Compound; Symmetry; System; Functional; Remark; Result
silicon; -; complex formed by Al at a substitutional site and Au at a substitutional site, charge -2, atom: Au with 3 Si at 2.36 Å and 1 Al at 2.47 Å, part of the defect; HSE06 ΔSCF on r²SCAN geometries; "such values missed their lab check, which had only other elements; the reference defect: the ground state's spin is unsure; one k-point can split like atoms by about 0.3 eV; the frozen core may make Au's shifts too large"; ΔEB(Au 4f) relative to Au_Si (q = -1) -0.42 eV
amorphous indium gallium zinc oxide with an atomic ratio of In:Ga:Zn = 4:2:3; -; "In atom (with a share of the trapped electrons; neighbours O at 2.04, 2.13, 2.21 and 2.25 Å; nearest metal In at 2.81 Å; 2.24 Å from the defect) at an O vacancy (charge 0; the missing O was bonded to 4 In; nearest metals In at 2.2 Å, In at 2.2 Å, In at 2.4 Å, In at 2.4 Å and In at 3.1 Å)"; r2SCAN; "such values missed their lab check, which had only other elements; a learned potential made the glass"; "¹¹⁵In C_Q -141 MHz; asymmetry parameter of the nuclear quadrupole interaction 0.74"
dissociation of adsorbed SiF2 into adsorbed SiF and F on W(110); -; -; harmonic transition-state theory on rev-vdW-DF2; this method missed its lab check on barriers; "log10(kf/s⁻¹) at 200 °C 10.7; log10(kf/s⁻¹) at 300 °C 11.0; log10(kf/s⁻¹) at 400 °C 11.2; 300 °C reverse rate constant per site at unit coverages, log10(k/s⁻¹) 7.4; log10 of the reactive sticking coefficient at 300 °C 0.0"
reaction Si2* → 2 Si* on Al-terminated γ-TiAl(110); -; -; optB88-vdW//rev-vdW-DF2; not checked against measurements; reaction energy E_rxn, non-interacting separate adsorbates 0.50 eV
La2Ir3Ge5; Ibam; r2SCAN structure, axes c < a < b; PBEsol; -; average Fermi velocity 3.62 ×10⁵ m/s
HCl adsorbed on α-cristobalite SiO2(101) with 4.9 OCH3 per nm²; -; coverage 0.61 per nm², intact; CCSD(T)-corrected RPA+rSE//r²SCAN+rVV10; not checked against measurements; adsorption energy, negative when adsorption is favourable -0.32 eV
gas-phase dissociation SiH3(hfac) → SiH2(hfac) + H; -; hfac: hexafluoroacetylacetonato; PBE0-D3(BJ)//ωB97X-D3(BJ); not checked against measurements; bond cleavage energy at 0 K 1.50 eV
the gas-phase reaction MoH2Cp2 → MoH2Cp + Cp; -; -; r²SCAN-D4//PBE0-D3(BJ); "not checked against measurements; a ground state's spin is unsure"; ΔHr(T = 298 K) 470.9 kJ/mol
one Cl atom replacing one O atom in amorphous In-Ga-Zn oxide (In:Ga:Zn atomic ratio 1:1:4); -; charge -1, as a chloride ion, with two electrons trapped near it, with Cl bonded to Zn at 2.39 Å, Zn at 2.52 Å, Zn at 2.52 Å; r2SCAN; "a learned potential made the glass; in a larger cell the conduction band may take its electrons"; "highest harmonic vibrational frequency of the defect atoms (host fixed) 209 cm-1; net atomic charge of that Cl from Bader analysis -0.69 e"
the gas-phase reaction MoOF4 + Si(NH2)(OSiH3)3 → MoO(NHSi(OSiH3)3)F3 + HF; -; "second reactant: a molecular model of an amino group on oxide; surface modeled: silicon oxynitride"; transition-state theory with Eckart tunneling on r²SCAN-D4//ωB97X-D3(BJ); not checked against measurements; "decadic logarithm of the reaction rate constant in cm³ per molecule per second at 100 °C in the high-pressure limit -19.0; decadic logarithm of the reaction rate constant in cm³ per molecule per second at 200 °C in the high-pressure limit -18.4; decadic logarithm of the reaction rate constant in cm³ per molecule per second at 300 °C in the high-pressure limit -17.9; decadic logarithm of the reaction rate constant in cm³ per molecule per second at 400 °C in the high-pressure limit -17.6"
2H-MoS2; P63/mmc; Ti on Mo's site; r²SCAN+rVV10; the spin is unsure; "number of unpaired electrons in the 0 charge state 0.0; number of unpaired electrons in the -1 charge state 1; number of unpaired electrons in the -2 charge state 0.0; local magnetic moment on the Ti atom in charge state -1, within its PAW sphere 0.10 Bohr magnetons"
SiC; P63mc; O on C's site at the stacking fault (4,1) on (0001), 4H polytype, Zhdanov numbers counted towards the Si face, charge 0, relative to its cubic site in the bulk; HSE06 on r²SCAN geometries (VASP); "not checked against measurements; a lower structure may be missing"; "site energy at 0.3 Å from the fault center toward the anion face (cubic stacking) -0.170 eV; site energy at 2.2 Å from the fault center toward the cation face (cubic stacking) 0.055 eV"
reaction P2* → 2 P* on Al-terminated RuAl(100); -; -; rev-vdW-DF2; this method missed its lab check; Ea from the adsorbed reactant 0.08 eV
clean Ru(0001) surface; -; "reaction MoCl5 → MoCl4* + Cl* at a full inhibitor layer of trimethoxy(propyl)silane (bound by Si(nPr)(OMe)3 → SiC6H15O3* + ½ H2; 1.9 per nm²), less one molecule per cell,, 1.57 nm² cell"; r²SCAN+rVV10; not checked against measurements; "ETS relative to the separated reactants -6.06 eV; activation barrier relative to the adsorbed state 0.18 eV; transition-state energy difference between the inhibited and uninhibited surfaces (inhibited − uninhibited, each at its best site) -0.24 eV"
oxygen interstitial defect in amorphous In-Ga-Zn oxide of metal composition In:Ga:Zn = 1:4:1; -; at a site where it rests at charge 0 as a peroxide ion, with O bonded to In at 2.17 Å, In at 2.23 Å, and O bonded to Ga at 1.93 Å, Ga at 2.02 Å; HSE06; "a learned potential made the glass; not checked against measurements, and a related check on crystals missed; a single hole may be bound too weakly; one site in one model"; correlation energy U including structural relaxation -0.65 eV
TiO2 (anatase, 8 f.u.) with Ti partially replaced by 2 In and 1 Mo; -; lowest arrangement found, stress-free, space group P1; r²SCAN+rVV10; not checked against measurements; "effective coordination number (ECN) of indium 5.9; max. In displacement from ideal site 0.22 Å; mean distance between molybdenum and its coordinating neighbours 1.890 Å; smallest nearest-neighbor distance around Mo 1.776 Å; effective coordination number (ECN) of molybdenum 5.5; max. Mo displacement from ideal site 0.22 Å"
3.12 cat.% Si-doped tetragonal HfO2 (P42/nmc) with 3.12% uncompensated O vacancies per O site; -; stress-free, one quasi-random Hf31SiO62 cell; HSE06 on r²SCAN+rVV10 geometries; not checked against measurements; theoretical band gap Eg (counting any defect levels) 2.45 eV
sinoite (disilicon dinitride oxide); -; Al atom occupying a Si lattice site, charge -1, atom: N with 2 Si at 1.68 Å and 1 Al at 1.83 Å, 1.8 Å from the defect; r2SCAN; -; "ground-state partial charge on nitrogen from Bader analysis -2.31 e; change in N Bader charge relative to the perfect crystal 0.00 e"
free-standing (001) slab of monoclinic (P21/c) HfO2 with 6 cation layers; -; with 1 NH3 taken up on each face per 26 Å² cell; one-shot HSE06 on r²SCAN+rVV10 orbitals and geometries; "not checked against measurements; sensitive to the arrangement of H"; ionisation energy change ΔIE from the bare film (bulk band-edge reference, two-face average) -1.35 eV
pair of neutral Co and Hf atoms in vacuum; -; lowest electronic state found, classical scattering by the repulsive part of the potential, Co striking Hf at rest, by laboratory energy; scalar-relativistic r²SCAN; not checked against measurements; "Sn at 133 eV 190 eV Å²; Sn at 399 eV 381 eV Å²; Sn at 1330 eV 755 eV Å²; Sn at 3991 eV 1270 eV Å²"
β-gallium oxide; C2/m; C atom occupying an O lattice site, on the O site with 3 Ga neighbours at a mean 1.87 Å, net spin 1 μB at charge +5 and 0 μB at charge +4; HISS; "it has rearranged away from the named sites; the same atoms are lower as another defect; an unsure charge correction; one vibration describes it poorly; such barriers missed their lab check, and real ones can be far lower"; "Eb,n (classical, CC diagram, q = +5 before capture) 1.83 eV; electron capture barrier from Marcus theory (initial charge state +5) 0.56 eV"
non-crystalline Al2O3 with 7.2 surface OH groups per square nanometer; -; "reaction [C2H2N3]* + Mo(CO)6 → [C2H2N3]Mo(CO)5* + CO at a full inhibitor layer of 1,2,4-triazole (bound by triazole + OH* → C2H2N3* + H2O; 2.7 per nm²), less one molecule per cell,, 1.11 nm² cell"; optB88-vdW//r²SCAN+rVV10; "not checked against measurements; one patch of a glass that a learned potential made; the separated products may be too high; the slab has a lower form"; reaction energy to the fully separated products, referenced to the separated reactants 0.10 eV
pristine GaAs(110); -; "surface As atom (bonded to 3 Ga, and to Si of the adsorbate; 0.4 Å below the adsorbate-free surface's top heavy atom) beside reacted SiH2Cl2 (split into ClH2Si (on As) and Cl (on Ga)), coverage 0.74 per nm²"; r²SCAN ΔSCF on r²SCAN+rVV10 geometries; "its lab check passed, but had no case like this; its calibration, in a metal, may not carry over; other products may be lower"; binding energy Eb of the arsenic 3d5/2 level with respect to the vacuum level of the surface without adsorbates (calibrated to one measured line) 46.22 eV
cyclo-CH(CH3)CH2CH2CH2CH2 adsorbed on the Hf/N-terminated HfN(100) surface; -; -; rev-vdW-DF2; "this method missed its lab check; the program warned about an electronic state"; "surface binding energy of the adsorbate, Eb (negative if bound) -0.57 eV; formation energy referenced to gas-phase CH4 and H2 3.43 eV"